Simulation summary

c-elemental silicon, substitutional magnesium impurity, charge 0, spin 1, about C3v symmetry, nucleus: Si with 4 Si at 2.34 to 2.36 Å, 5.78 Å from the atom with the most spin, mean of 3 alike
functional: HSE06
Voronoi spin population of the atom: 0.009 electrons
l = 1 component of the spin population in the atom's PAW sphere: 0.003 electrons

β-trisilicon tetranitride in No. 176, interstitial titanium, charge +2, spin 1, about S6 symmetry, nucleus: Si with 4 N at 1.70 to 1.77 Å, 2.84 Å from the atom with the most spin, mean of 6 alike
functional: HSE06
Voronoi spin population of the atom: 0.012 electrons
d contribution to the site's PAW-sphere spin magnetisation: 0.003 electrons

4H-carborundum, interstitial titanium, 4H polytype, charge 0, spin 1, about Cs symmetry, nucleus: Si with 4 C at 1.80 to 1.98 Å and 1 Ti at 2.20 Å, 2.2 Å from the atom with the most spin
functional: r2SCAN on HSE06 geometries
remark: the ground state is unsure
Voronoi spin population of the atom: 0.029 electrons

m-hafnium(IV) oxide, fluorine–nitrogen defect pair (F_O–N_O), charge -1, spin 1/2, on the O site with 4 Hf at a mean 2.20 Å and the O site with 3 Hf at a mean 2.08 Å, about C1 symmetry, nucleus: Hf with 7 O at 2.07 to 2.24 Å, 3.19 Å from the atom with the most spin
functional: HSE06
Voronoi spin population of the atom: 0.174 electrons
s contribution to the site's PAW-sphere spin magnetisation: 0.001 electrons
l = 1 component of the spin population in the atom's PAW sphere: 0.003 electrons
d contribution to the site's PAW-sphere spin magnetisation: 0.144 electrons

Si2N2O in Cmc21, Cu on Si's site, charge -1, spin 1, about C1 symmetry, nucleus: Si with 1 O at 1.63 Å and 3 N at 1.69 to 1.74 Å, 3.14 Å from the atom with the most spin
functional: HSE06
Voronoi spin population of the atom: 0.005 electrons
s contribution to the site's PAW-sphere spin magnetisation: -0.001 electrons
l = 1 component of the spin population in the atom's PAW sphere: -0.001 electrons
d contribution to the site's PAW-sphere spin magnetisation: 0.004 electrons

low quartz (silicon(IV) oxide), hafnium–hydrogen defect pair (Hf_Si–Hᵢ), charge 0, spin 1/2, about C1 symmetry, nucleus: Si with 4 O at 1.60 to 1.62 Å, 3.7 Å from the atom with the most spin
functional: PBEsol on HSE06 geometries
remark: this charge is never the stable one
Voronoi spin population of the atom: 0.004 electrons

zincblende SiGe, boron–hydrogen defect pair (B_Ge–Hᵢ), an ordered alloy, charge -1, spin 1/2, about C3v symmetry, nucleus: Si with 1 B at 2.05 Å and 3 Ge at 2.40 to 2.44 Å, 4.05 Å from the atom with the most spin, mean of 3 alike
functional: PBEsol on HSE06 geometries
remark: this charge is never the stable one; probably depends on the cell's size
Voronoi spin population of the atom: 0.009 electrons

zincblende gallium monophosphide in No. 216, gallium self-interstitial, charge 0, spin 1/2, about Cs symmetry, nucleus: P with 4 Ga at 2.35 to 2.36 Å, 5.31 Å from the atom with the most spin, mean of 2 alike
functional: PBEsol on HSE06 geometries
remark: this charge is never the stable one; the state is in doubt
Voronoi spin population of the atom: 0.011 electrons